Simulation summary

crystal  symmetry  case  theory  remark  result
α-Al2O3(0001) (hydroxylated, bridging OH: 15.3 nm⁻²)  -  band of the O-H stretch of hydrogen-bonded OH bonded to two Al and Mo (the lower in wavenumber of 2 such; one mode per cell) at the reacting site after the step O-H* + MoOCl4 → O-MoOCl3* + HCl, 1.4 nm² surface cell  r2SCAN+rVV10  the product may have lower forms  mean bond distance of the stretching bonds 0.983 angstrom; Cartesian force constant of the bonded pair projected onto the bond axis 40.2 eV/Å²; H···O hydrogen-bond length 2.05 angstrom
coherent epitaxial V layer on a one-monolayer-thick WS2 sheet  -  -  r2SCAN+rVV10  this method missed its lab check on wetting  film growth energy per atom for ML 1 with unstrained bulk metal as the reference (negative sign = wetting) 1.78 eV; formation energy per atom of monolayer 2 relative to the unstrained bulk metal 0.03 eV; formation energy per atom of monolayer 3 relative to the unstrained bulk metal 0.45 eV; excess surface energy of the monolayer-covered substrate over the bare substrate, bulk-metal reference 3.28 J m⁻²; per-atom atomization energy of the first adsorbed monolayer, to free atoms and the bare substrate 3.13 eV
HfO2(-111) (monoclinic, hydroxylated, 2.3 terminal OH nm⁻² + 2.3 bridging OH nm⁻²)  -  surface Hf atom (bonded to 6 O, and to O of the adsorbate; 1.8 Å below the adsorbate-free surface's top heavy atom) beside the adsorbed product of the step (O)2Hf(NEtMe)2* + H2O → (O)2Hf(NEtMe)(OH)* + HNEtMe (earlier: Hf(NEtMe)4 binds at O-H and loses NEtMe as HNEtMe, then the grafted group loses NEtMe as HNEtMe to another O-H), adsorption density 0.76 nm⁻²  PBEsol ΔSCF on r2SCAN+rVV10 geometries  its lab check passed, but had no case like this; its calibration, in a metal, may not carry over; the product may have lower forms; less sure for a transition metal in a compound  Hf 4f7/2 BE (vs. E_vac of the adsorbate-free surface, one-point calibration to experiment) 21.04 eV
otherwise H-covered Si(001)-2×1 with rebonded SB steps  -  reaction Si2H6(g) → Si2H5* + H* (dissociative adsorption) at two neighbouring rebonded atoms at a step's foot (bare Ge and bare Ge), 4.73 nm² cell  HSE06-D3(BJ)//r2SCAN+rVV10  not checked against measurements  reactant adsorption energy (negative if bound) -0.64 eV; overall reaction energy, from the separated reactants to the product -2.30 eV
(101)-oriented alpha-cristobalite SiO2 with 4.9 Q3 Si-OH surface sites per nm²  -  band of the O-H stretch of OH bonded to Si (one mode per cell) at the reacting site after the step O-SiH2I* + H2O → O-SiH2(OH)* + HI (earlier: SiH2I2 binds at O-H and loses I as HI), 1.6 nm² surface cell  r2SCAN+rVV10  not checked against measurements; the product may have lower forms  surface-normal component of the infrared intensity per cell 7.1 km/mol
nickel disilicide  No. 225  Si monovacancy  RPBE + defect scattering theory  not checked against measurements; the real crystal may never be dilute in its defects  residual resistivity increase per at.% of defects, dilute limit 11.7 μΩ cm per at.%
polar orthorhombic (Pca21) HfO2 with Ca on 6.25% of the cation sites and compensating vacancies on 3.12% of the O sites  -  stress-free, one quasi-random Hf30Ca2O62 cell, single domain, axis 1 the long one and 3 along the polarization as counted from fluorite  HSE06  not checked against measurements  e33 -1.03 C/m²; e31 -1.41 C/m²; e32 -1.36 C/m²; e15 -0.26 C/m²; e24 0.44 C/m²
amorphous InZnO_x (In/Zn = 2/1)  -  O atom (neighbours Zn at 1.96 Å (which has 4 O), In at 2.16 Å (5 O), In at 2.31 Å (5 O), In at 2.38 Å (6 O); 2.37 Å from the defect) at an O vacancy (charge +2; the missing O was bonded to 4 In; nearest metals In at 2.0 Å, In at 2.1 Å, In at 2.3 Å, In at 2.6 Å and In at 3.4 Å)  r2SCAN ΔSCF  not checked against measurements; a learned potential made the glass; without the cell's charged background, about 0.2 eV higher per unit of positive charge  O 1s binding energy relative to the average for oxygen in the defect-free film 0.04 eV
Al-doped rutile TiO2 with 2 Al replacing Ti and 2 interstitial H per 8 formula units  -  lowest-energy configuration found, relaxed to zero stress, space group P1, parent rutile axes with a ≤ b  PBEsol on r2SCAN+rVV10 geometries  this method missed its lab check  aa component of the electronic dielectric tensor 5.60; high-frequency relative permittivity ε∞ in the b direction 5.70; clamped-ion dielectric constant in the c direction 6.68
the gas-phase dissociative electron attachment e⁻ + GeCp(OH) → Ge(OH) + Cp⁻  -  -  ωB97M-V//ωB97X-D3(BJ)  not checked against measurements  thermochemical threshold Eth(0 K) 0.99 eV
amorphous InGaO_x (In/Ga = 1/2)  -  O atom (neighbours Ga at 1.80 Å (which has 4 O), Ga at 1.88 Å (4 O), In at 2.13 Å (5 O); 1.42 Å from the defect) at an O vacancy (charge +2; the missing O was bonded to 1 In and 2 Ga; nearest metals Ga at 1.7 Å, Ga at 1.9 Å, In at 2.2 Å, In at 3.2 Å and Ga at 3.5 Å)  LAK ΔSCF on r2SCAN geometries  not checked against measurements; a learned potential made the glass; without the cell's charged background, about 0.2 eV higher per unit of positive charge  O 1s binding energy relative to the average for oxygen in the defect-free film 0.57 eV
Al(CH3)3* + Ti(CH3)Cl3* ⟶ Al(CH3)3Cl* + Ti(CH3)Cl2* step at the Al-terminated γ-TiAl (110) slab  -  -  RPBE//rev-vdW-DF2  close to its periodic image, so may depend on the cell's size; only an estimate, as no saddle converged; further bonds break past the saddle  activation energy relative to the separately adsorbed reactants 1.67 eV
CN adlayer on Si-terminated Mo3Si(110)  -  supercell area of 1.35 nm²  optB88-vdW//rev-vdW-DF2  not checked against measurements; the surface itself rearranges; at best metastable in rev-vdW-DF2; may be far too high, as forms that rebuild the surface were set aside  average formation energy ΔE_form per adsorbed species at 13.3 adsorbates/nm², with gaseous CH4, NH3 and H2 as references 2.81 eV
oxidation of the Si–Si bond in the silicon cluster model Si(SiH3)F2-SiH3 by ClO⁻ in aqueous solution  -  stepwise oxidative pathway, 1 M etchant, 3 added explicit waters  ωB97M-V/C-PCM//B3LYP-D4  this method missed its lab check; the change with temperature is unreliable; rough, as its top isn't a saddle  log10 of the Eyring rate constant per bond (s⁻¹) at 80 °C and 1 M etchant 6.2
wurtzite-type GaN with lanthanum substituted on 8.33% of the cation sites  -  (0001) film, equibiaxial strain -3%, one SQS realization, cell contents Ga44La4N48  r2SCAN+rVV10  this method missed its lab check  ε∞ (E ⊥ c) 5.65; electronic dielectric constant along [0001] 6.04
gaseous SiHBrI2  -  name: bromodiiodosilane  ωB97X-D3(BJ)  -  energy of zero-point vibrations 0.334 eV; lowest harmonic vibrational wavenumber 79 cm^-1; highest harmonic vibrational frequency 2310 cm^-1
WHO2Cl adsorbed on the W(110) surface  -  -  optB88-vdW//rev-vdW-DF2  the same calculation in rev-vdW-DF2 missed its lab check; some starts fell apart, so it may be short-lived  formation energy relative to W(s), HCl(g), H2O(g) and H2(g) -4.08 eV
β-Si3N4  P63/m  B on Si's site next to interstitial H, charge -1, spin 1/2, about C1 symmetry, nucleus: Si with 4 N at 1.73 to 1.74 Å, 2.79 Å from the atom with the most spin  r2SCAN on HSE06 geometries  this charge is never the stable one  atomic spin population (Voronoi partitioning) -0.001 electrons
In-Ga-Zn oxide (amorphous, 4:2:3 metal atomic ratio)  -  O atom (of a hydroxyl; neighbours Zn at 2.01 Å (which has 4 O), Zn at 2.05 Å (5 O), In at 2.25 Å (4 O); H at 0.978 Å; 0.98 Å from the defect) at interstitial H (charge -1; as a hydroxyl; nearest metals Zn at 2.3 Å, Ga at 2.5 Å, Zn at 2.6 Å, In at 2.8 Å and Zn at 2.9 Å)  LAK ΔSCF on r2SCAN geometries  a learned potential made the glass; it may ionize in a larger cell; metals trap two of the electrons, and in HSE06 such forms are almost never as stable as charge +1; includes a lasting rearrangement of the glass; without the cell's charged background, about 0.2 eV higher per unit of positive charge  O 1s binding energy relative to the average for oxygen in the defect-free film 0.96 eV
shorted PbTiO3-based FeCAP (P4mm phase, (001) orientation) with Cr(001) electrodes  -  17 cation planes thick, ending in TiO2, bcc Cr strained to fit the film, abrupt single-domain model, planes counted from the interface that the polarization points away from  r2SCAN+rVV10  not checked against measurements  average cation charge from Bader analysis in cation layer 13 2.29 e; average cation charge from Bader analysis in cation layer 14 1.43 e; average cation charge from Bader analysis in cation layer 15 2.28 e; average cation charge from Bader analysis in cation layer 16 1.44 e; average cation charge from Bader analysis in cation layer 17 1.81 e
InGaZnO4 quenched into the amorphous state at 270 K ps⁻¹  -  O atom (bonded to 1 In, 1 Ga and 2 Zn; 3.69 Å from the defect) at interstitial H (charge +1; as a hydroxyl; nearest metals Ga at 2.3 Å, Zn at 2.5 Å, Zn at 2.7 Å, In at 2.8 Å and In at 3.5 Å)  HSE06 on r2SCAN geometries  such values missed their lab check; a learned potential made the glass; includes a lasting rearrangement of the glass  C_Q(¹⁷O) 3.05 MHz
V_O in amorphous In-Ga-Zn-O (In:Ga:Zn = 1:1:4 at. ratio)  -  156-atom model no. 2  DD-PBE0  a learned potential made the glass; not checked against measurements; corrected for the glass's own relaxation  +2/0 transition level depth below the conduction band edge, from the global-minimum site of each charge state -0.02 eV
elementary step SiHI* + * → SiH* + I* on tetragonal WSi2(112) with Si termination  -  -  harmonic transition-state theory on rev-vdW-DF2  this method missed its lab check on barriers; no saddle was found on the path  log10 of the rate constant of the forward reaction in s⁻¹ at 200 °C 12.1; log10 of the rate constant of the forward reaction in s⁻¹ at 300 °C 12.4; log10 of the rate constant of the forward reaction in s⁻¹ at 400 °C 12.6; log10 of the site-normalized backward rate constant in s⁻¹ at unit coverages, 300 °C 9.6
wurtzite ZnO(0001) with a bridging hydroxyl coverage of 5.6 OH/nm²  -  reaction O-H* + O-Sn(NMe2)3* → (O)2Sn(NMe2)2* + HNMe2 (later ligand exchange; following O-H* + Sn(NMe2)4 → O-Sn(NMe2)3* + HNMe2; the grafted Sn is bonded to one O and one OH of the surface), 1.08 nm² supercell  transition-state theory on r2SCAN+rVV10  this method missed its lab check on barriers; the polar slab has an unscreened field; the products lie above the transition state  log k (base 10, s⁻¹), 100 °C 6.5; log k (base 10, s⁻¹), 200 °C 7.9; log k (base 10, s⁻¹), 300 °C 8.8; log k (base 10, s⁻¹), 400 °C 9.4
surface reaction HCN* → CH* + N* on the Si-terminated PtSi(011) surface (axes b < a < c)  -  -  RPBE//rev-vdW-DF2  not checked against measurements; the surface itself rearranges  surface reaction energy ΔE, each adsorbate in its own cell 1.68 eV
HI(ads) on the mixed Sc–Si termination of ScSi(010) (unit cell edges c < a < b)  -  -  detailed balance with unit sticking on rev-vdW-DF2  this method missed its lab check on binding energies  log10 of the desorption rate constant in s⁻¹ at 200 °C 7.7; log10 of the desorption rate constant in s⁻¹ at 300 °C 8.9; log10 of the desorption rate constant in s⁻¹ at 400 °C 9.8
polar orthorhombic Hf0.5Zr0.5O2 with Ge substituting for 6.25% of the cations  -  one Hf15Zr15Ge2O64 quasi-random supercell as a single-domain (111) film, equibiaxial strain of +2%, Voigt axes set with 1 on the long axis and 3 on the polarization vector counted from the fluorite structure  PBEsol  not checked against measurements  e31 -3.44 C/m²; e32 -2.24 C/m²; e15 -0.63 C/m²; e24 0.79 C/m²
4H-silicon carbide  -  pair made of N in an interstitial position and an As-for-Si substitution, 4H polytype, charge +1, spin 1/2, on the quasi-cubic site of Si, about C1 symmetry, nucleus: C with 3 Si at 1.87 to 1.92 Å and 1 As at 1.89 Å, 2.84 Å from the atom with the most spin  DD-PBE0 on HSE06 geometries  -  ¹³C isotropic hyperfine parameter a_iso 13.1 MHz; axial component b of the carbon-13 hyperfine tensor (A∥ = a + 2b) 3.03 MHz; atomic spin population (Voronoi partitioning) 0.026 electrons
diamond cubic silicon  No. 227  Al-vacancy complex, charge -1, spin 1, about D3d symmetry, nucleus: Si with 3 Si at 2.35 to 2.41 Å and 1 Al at 2.76 Å, with the most spin, mean of 6 alike  HSE06  the ground state is unsure  atomic spin population (Voronoi partitioning) 0.184 electrons; local s-channel spin population (PAW-sphere projection) 0.021 electrons; site-projected net spin of p character (PAW sphere) 0.067 electrons
c-C5H5(a) → c-[CCHCHCHCH](a) + H(a) on Ni(111)  -  -  RPBE//rev-vdW-DF2  -  activation energy from the adsorbed reactant 1.28 eV
NH3(ads) → NH2(ads) + H(ads) on Mo(110) at a (CH3)3CN precoverage of 1.7 nm⁻²  -  supercell area of 1.75 nm²  RPBE//rev-vdW-DF2  the clean surface's cell may differ in width  ΔEa,app (covered − clean), with gas-phase reference states 0.01 eV
parallel-stacked bilayer H-MoTe2 sliding from AbA BcB to AbA CaC  -  under 1 GPa of vertical compressive stress, atomic planes lettered upward, capitals mark anions  optB86b-vdW  not checked against measurements  lattice constant a (taken from the isolated layer and kept fixed) 3.518 angstrom; change in the electrostatic potential jump, upper minus lower vacuum 142.6 mV; switchable P_2D (half the absolute change in vertical dipole per area) 0.631 pC/m; 2D elastic stiffness constant C11 of the monolayer 89.4 N/m; 2D elastic stiffness constant C12 of the monolayer 19.7 N/m